Computed values

According to PBEsol, HfSi4Ti3 (Pmmm, no. 47) (ε_biax = -1% in the (010) plane) (remark: doubtful) has a strain energy per atom of 2.566 meV/atom.